DFT results

reaction AlCl* + H* → Al* + HCl* on Al/Rh-terminated RhAl(110) by optB88-vdW//rev-vdW-DF2 (remark: this method puts whole depositions too far uphill) -> reaction energy (each species adsorbed separately) 2.27 eV
transfer of CH2CHCH2 from adsorbed Ir(CH2CHCH2) to the Ir(111) surface, leaving an Ir adatom by optB88-vdW//rev-vdW-DF2 (remark: this method puts whole depositions too far uphill) -> reaction energy (each species adsorbed separately) 0.57 eV
hydroxylated m-ZrO2(-111) slab carrying 4.5 bridging OH per nm², reaction O-H* + Hf(MeCp)2Me(OMe) → O-Hf(MeCp)2Me* + MeOH (Hf(MeCp)2Me(OMe) = methoxo(methyl)bis(methylcyclopentadienyl)hafnium), 1.33 nm² cell by rev-vdW-DF2//r2SCAN+rVV10 (remark: not checked against measurements) -> reaction energy (from the separated reactants to the adsorbed products) -1.40 eV, reaction energy (from the separated reactants to the separated products) -0.71 eV, desorption energy of the gaseous product 0.69 eV
elementary step Al(CH3)2Cl* + TaCl5* → Al(CH3)2Cl2* + TaCl4* on Al-terminated Al3Ta(110) by optB88-vdW//rev-vdW-DF2 (remark: this method puts whole depositions too far uphill; the program warned about an electronic state) -> reaction energy (each species adsorbed separately) -0.86 eV
transfer of the cyclo-CCHCHCHCH ligand from the Mo adatom of Mo(cyclo-CCHCHCHCH)* to the Mo(111) surface by rev-vdW-DF2 (remark: this method puts whole depositions too far uphill) -> reaction energy (each species adsorbed separately) 0.21 eV
step TiHBr3* + H* → TiBr3* + H2* on Al3Ti(110) with Al termination by optB88-vdW//rev-vdW-DF2 (remark: this method puts whole depositions too far uphill; the program warned about an electronic state) -> reaction energy (each species adsorbed separately) 0.58 eV
elementary step Ni(PF3)* + * → Ni* + PF3* on NiSi(111) (Ni/Si termination) by RPBE//rev-vdW-DF2 (remark: this method puts whole depositions too far uphill) -> reaction energy (each species adsorbed separately) 0.87 eV
the reaction SiH2CH3* → CH3* + SiH2* on Si-terminated MnP-type RhSi(011) (axes b < a < c) by RPBE//rev-vdW-DF2 (remark: not checked against measurements) -> reaction energy (each species adsorbed separately) -0.10 eV
pristine Ru(0001), reaction nPrCOOH → C4H7O2* + H* (by O-H scission; nPrCOOH = butanoic acid), 1.01 nm² cell by optB88-vdW//r2SCAN+rVV10 (remark: not checked against measurements) -> reaction energy (from the separated reactants to the adsorbed products, with the surface annealed) -2.08 eV
reaction NO* → N* + O* on Si-terminated ZrSi2(021) (axes c < a < b) by r2SCAN+rVV10//rev-vdW-DF2 (remark: not checked against measurements; the surface itself rearranges) -> reaction energy (each species adsorbed separately) -3.33 eV
native oxide of Co metal (wurtzite CoO(0001) model, 5.7 bridging OH groups per nm²), reaction Ru(EtCp)2 → C14H17Ru* + H* (by C-H scission, and then H2O leaves to the gas; Ru(EtCp)2 = bis(ethylcyclopentadienyl)ruthenium) at a full inhibitor layer of acetylacetone (enol) (bound by Hacac + OH* → C5H7O2* + H2O; 2.8 per nm²), 1.40 nm² cell by r2SCAN+rVV10 (remark: not checked against measurements; other bonds change too) -> reaction energy (from the separated reactants to the adsorbed products) 1.46 eV, reaction energy (from the separated reactants to the separated products) 2.39 eV
conversion of adsorbed Al(CH3)3 and adsorbed ScBr3 into adsorbed Al(CH3)3Br and adsorbed ScBr2 on Al/Sc-terminated Al3Sc(111) by rev-vdW-DF2 (remark: this method puts whole depositions too far uphill; an adsorbate has partly split) -> reaction energy (each species adsorbed separately) 1.06 eV
amorphous HfO2 with 6.7 OH per nm², reaction O-H* + HfCpCl3 → O-Hf(C5H5)Cl2* + HCl (HfCpCl3 = trichloro(cyclopentadienyl)hafnium) at a full inhibitor layer of bis(dimethylamino)dimethylsilane (bound by SiMe2(NMe2)2 + H* → SiC4H12N* + C2H7N; 1.7 per nm²), less one molecule per cell,, 1.19 nm² cell by r2SCAN+rVV10 (remark: not checked against measurements; one patch of a glass that a learned potential made) -> reaction energy (from the separated reactants to the adsorbed products) -0.83 eV
Si0.5Ge0.5(100), with OH on each dimer's Si and H on its Ge, on alternate sides of the row, etch step (*Ge)(*GeH)(*Si)Si(OH) + HF(g) + H2O(g) → (*Ge)(*GeH)SiF(OH) + *SiH + H2O(g) (HF breaking the Si-Si back bond, with H2O as the proton's relay), at the Si that starts bonded to O at 1.66, Si at 2.36, Ge at 2.40 and Ge at 2.47 Å, whose 2.36 Å bond breaks, 1.22 nm² cell by rev-vdW-DF2//r2SCAN+rVV10 (remark: not checked against measurements; one random arrangement of the alloy; other bonds change too) -> reaction energy (from the separated reactants to the separated products) -0.91 eV, reaction energy (from the separated reactants to the adsorbed products, before desorption) -1.37 eV, desorption energy of the gaseous product 0.46 eV
bare TiN(100) surface, reaction MoCl5 → MoCl4* + Cl* at a full inhibitor layer of hexanethiol (bound by HexSH → C6H13S* + ½ H2; 5.6 per nm²), less one molecule per cell,, 1.78 nm² cell by rev-vdW-DF2//r2SCAN+rVV10 (remark: not checked against measurements; other bonds change too; the inhibitors move aside, over an unknown barrier) -> reaction energy (from the separated reactants to the adsorbed products) -3.03 eV
adsorbate reaction BCl* + H* ⟶ HCl* + B* on the (111) surface of copper by RPBE//rev-vdW-DF2 (remark: not checked against measurements) -> reaction energy (each species adsorbed separately) 2.12 eV
Si4O5N2 (amorphous), reaction Si-O + H2O → Si-OH + H-O of one molecule with one Si-O bond, at one 1.62 Å bond picked as typical, with the attacked Si bonded to 4 O, and the leaving O to 2 Si at an angle of 128° to the bond by r2SCAN on r2SCAN+rVV10 geometries (remark: the same calculation in r2SCAN+rVV10 missed its lab check on reaction energies; a learned potential made the glass; other bonds change too) -> reaction energy (from the free gas and the empty glass, negative if favourable) 0.75 eV
the reaction HN(CH3)2* → N(CH3)2* + H* on Si-terminated tetragonal WSi2(112) by RPBE//rev-vdW-DF2 (remark: not checked against measurements) -> reaction energy (each species adsorbed separately) -0.55 eV
reaction HCl* → Cl* + H* on Al-terminated θ-CuAl2(001) precovered with 9.6 Cl per nm², 1.46 nm² cell by optB88-vdW//rev-vdW-DF2 (remark: not checked against measurements; the surface itself rearranges; an adsorbed state may be short-lived; the layer has a lower arrangement that the search missed; may include a further rebuilding of the surface) -> reaction energy (each species adsorbed separately) -1.15 eV
the reaction CH3C(CH2)NC* + O* → CH3C(CH)NC* + OH* on Ni(111) by optB88-vdW//rev-vdW-DF2 (remark: not checked against measurements) -> reaction energy (each species adsorbed separately) 0.15 eV
reaction NiCp(NO)* → Ni(NO)* + (Cp)* on Ni-terminated δ-Ni2Si(100) (axes b < a < c) by optB88-vdW//rev-vdW-DF2 (remark: this method puts whole depositions too far uphill) -> reaction energy (each species adsorbed separately) 0.26 eV
pristine W(110), reaction Hf(NMe2)4 → C8H23HfN4* + H* (by C-H scission; Hf(NMe2)4 = tetrakis(dimethylamido)hafnium) at a full inhibitor layer of butanoic acid (bound by nPrCOOH → C4H7O* + O* + ½ H2; 4.0 per nm²), 1.48 nm² cell by r2SCAN+rVV10 (remark: not checked against measurements; a product has no bond to the surface, and might desorb) -> reaction energy (from the separated reactants to the adsorbed products) -0.27 eV
splitting of SiHN(CH3)2* into N(CH3)2* and SiH* on the NiSi2(111) surface with silicon as the outermost layer by rev-vdW-DF2 (remark: not checked against measurements) -> reaction energy (each species adsorbed separately) 0.04 eV
reaction Ta(N(CH3)2)(NH2)* → Ta(N(CH3)2)(NH)* + H* on N-terminated ε-TaN(10-11) by r2SCAN+rVV10//rev-vdW-DF2 (remark: this method puts whole depositions too far uphill) -> reaction energy (each species adsorbed separately) -1.08 eV